| compound | space group | theory | remark | ΔH_mix relative to BaS (Fm-3m) and BaO (Fm-3m) [meV/atom] |
|---|---|---|---|---|
| Ba2SO | P4/mmm | PET-OMAD-S (machine-learned potential) | doubtful: the cell and its end members may not have kept one structure | 210.8 |